Formula; System; Method; Remark; Total adsorption energy of both molecules before reaction, negative if bound [eV]; ΔE_rxn (separated reactants → separated products) [eV]; Energy of reaction from the isolated reactants to the adsorbed products, without desorption [eV]; Total desorption energy of both volatile products [eV]
(101) surface of α-cristobalite SiO2 bearing 2.4 trimethylsiloxy and 2.4 OH groups per nm²; etch step (*O)Si(CH3)3 + HF(g) + H2O(g) → *OH + H2O(g) + SiF(CH3)3(g) (HF breaking the last Si-O back bond, with H2O as the proton's relay), surface area of 1.63 nm² per cell; r2SCAN+rVV10; not checked against measurements; -1.49; -0.41; -1.36; 0.95